Simulation summary

Formula & Space group & Method & Interband ε$_2$ at 0.5 eV & Interband ε$_2$ at 0.75 eV & Interband ε$_2$ at 1 eV & Interband ε$_2$ at 1.25 eV & Interband ε$_2$ at 1.5 eV & Interband ε$_2$ at 2 eV \\
\hline
Sc$_8$CTe$_3$S$_3$ & R$\bar{3}$m, #166 & DFT-r2SCAN & 26 & 31 & 21 & 15 & 10 & 7.8 \\